Crystal; Space group; Case; Theory; Remark; Isotropic ¹⁷O hyperfine constant A_iso [MHz]; ¹⁷O axial hyperfine parameter b with A∥ = a + 2b [MHz]; eQV_zz/h at the ¹⁷O nucleus [MHz]; N↑ − N↓ in the atom's Voronoi cell [electrons]
α-aluminum oxide; R-3c, #167; Si_Al-H_i complex, charge +1, spin 1/2, about C1 symmetry, nucleus: O with 4 Al at 1.84 to 1.98 Å and 1 H at 2.03 Å, 2.03 Å from the atom with the most spin; DD-PBE0 on HSE06 geometries; this charge is never the stable one; -39.2; -9.01; 2.26; 0.048